Computed values

Crystal	Case	Method	Remark	Areal density of Al(film)–Hf(electrode) contacts [per nm²]	Minimum d(Al–Hf) across the interface (film Al, electrode Hf) [Å]	Average Al(film)–Hf(electrode) bond length [Å]
shorted capacitor of wurtzite Al0.67Sc0.33N (0001) on Pt(111) and under Hf-ended HfN(111)	8 cation planes thick, ordered alloy with zigzag chains of the rarer cation, fcc Pt and rock-salt HfN strained to fit the film, abrupt single-domain model, polarized away from the top interface, at the interface that the polarization points away from	r²SCAN+rVV10	not checked against measurements	21.7	3.23	3.24